Simulation summary

## Au2CdGeS4 (space group Pmn21), +1.6% equibiaxial strain in (100)
HSEsol results
theoretical Eg: 1.96 eV

## Ni4Pd3In3 (space group P2/m)
MACE-MPA-0 (machine-learned potential) results
G_VRH: 35.07 GPa
modulus of elasticity (Hill average): 94.82 GPa
Poisson's ratio (Voigt–Reuss–Hill average): 0.352
vL (polycrystal): 4.116 km/s
vt (polycrystal): 1.967 km/s
elastic Debye temperature θD: 258.9 K

## Mg3HfTi2Ag6 (space group Cmmm), uniaxially strained by +2% along [100], zero transverse strain
r2SCAN meta-GGA results
average nearest-neighbor distance: 2.870 Å
minimum distance from Mg to its nearest neighbors: 2.865 Å
longest Mg–X distance (X = first-shell neighbor): 3.122 Å

## Ir2PtNi (space group Pmm2)
MACE-MPA-0 (machine-learned potential) results
elastic Debye temperature θD: 352.5 K